DFT results

| Crystal | Case | Theory | Remark | Result |
|---|---|---|---|---|
| isolated neutral Te–Te atom pair | state: lowest found, energy reference: free atoms | scalar-relativistic LDA | not checked against measurements | interatomic potential energy U(r) at r = 0.35 Å 9749.4 eV; interatomic potential energy U(r) at r = 0.4 Å 6836.3 eV; interatomic potential energy U(r) at r = 0.45 Å 4938.0 eV; interatomic potential energy U(r) at r = 0.5 Å 3650.6 eV; interatomic potential energy U(r) at r = 0.6 Å 2051.9 eV; interatomic potential energy U(r) at r = 0.7 Å 1212.1 eV |
| pair of neutral Ar and Ru atoms in vacuum | state: lowest found, energy reference: free atoms | scalar-relativistic LDA | not checked against measurements | interatomic potential energy U(r) at r = 0.6 Å 815.2 eV; interatomic potential energy U(r) at r = 0.7 Å 493.6 eV; interatomic potential energy U(r) at r = 0.8 Å 297.3 eV; interatomic potential energy U(r) at r = 0.9 Å 178.8 eV; interatomic potential energy U(r) at r = 1 Å 110.8 eV; interatomic potential energy U(r) at r = 1.1 Å 70.06 eV |
| pair of neutral Mg and Ge atoms in vacuum | state: lowest found, energy reference: free atoms | scalar-relativistic Hartree-Fock | not checked against measurements | interatomic potential energy U(r) at r = 0.2 Å 7352.8 eV; interatomic potential energy U(r) at r = 0.25 Å 4655.1 eV; interatomic potential energy U(r) at r = 0.3 Å 3049.0 eV; interatomic potential energy U(r) at r = 0.35 Å 2069.5 eV; interatomic potential energy U(r) at r = 0.4 Å 1445.1 eV; interatomic potential energy U(r) at r = 0.45 Å 1039.3 eV |
| isolated neutral K–K atom pair | state: lowest found, energy reference: free atoms | scalar-relativistic Hartree-Fock | not checked against measurements | interatomic potential energy U(r) at r = 1.1 Å 75.48 eV; interatomic potential energy U(r) at r = 1.2 Å 55.94 eV; interatomic potential energy U(r) at r = 1.3 Å 41.38 eV; interatomic potential energy U(r) at r = 1.4 Å 30.76 eV; interatomic potential energy U(r) at r = 1.5 Å 22.81 eV; interatomic potential energy U(r) at r = 1.6 Å 16.85 eV |